First-principles data

Compound; Case; Theory; Remark; Result
missing O atom near the interface of a GeO2 film on Ge(001); 0.1 Å into the amorphous GeO2 from interface 2, at a site bonded to 2 Ge; TASK; "one site in one model; one charge is only metastable; the same calculation in HSE06 missed its lab check"; "transition level above valence band of Ge (0/-1) 1.89 eV; transition level above valence band of Ge (0/-2) 1.30 eV"
Ge dangling bond (backed by two Ge and one O) with B in place of the Ge near the interface of Al2O3 on Ge(001); 0.8 Å into the Ge from interface 1, the upper (001) face of Ge against Al2O3; r²SCAN; "one site in one model; one charge is only metastable; the defect moves or rebonds away from this site; the same calculation in HSE06 missed its lab check"; transition level above valence band of Ge (-1/-2) 0.32 eV
interstitial H near the interface of pseudomorphic Ge on Si(001); 2.7 Å into the Si from interface 1, bonded to 1 Ge + 1 Si at charge +1, bonded to 1 Si at charge -1; HISS; "one site in one model; one charge is only metastable; its depth differs with its charge; the same calculation in HSE06 missed its lab check"; transition level above valence band of Ge (+1/-1) -0.04 eV
near-interface trivalent germanium (two Ge back bonds, one O back bond), HfO2 on Ge(001); 0.3 Å into the Ge from interface 2, the lower (001) face of Ge against HfO2; HSE06; "one site in one model; one charge is only metastable; this method failed its lab check on Si and SiC"; "transition level above valence band of Ge (+1/0) -0.26 eV; transition level below conduction band of Ge (+1/0) 0.92 eV; transition level above valence band of amorphous HfO2 (+1/0) 1.53 eV; transition level below conduction band of amorphous HfO2 (+1/0) 4.02 eV"
Si dangling bond (backed by two O and one Ge) near the interface of SiO2 on Ge(001); 1.1 Å into the amorphous SiO2 from interface 2; HISS; "one site in one model; one charge is only metastable; the same calculation in HSE06 missed its lab check"; transition level above valence band of Ge (+1/-1) 1.33 eV